Simulation summary

EAM (force field) run on CuAg₆ [R3̄, no. 148] finished: B_0 = 113 GPa
WC run on Pd₃Ru [Pm3̄m, no. 221] finished: B_0 = 239 GPa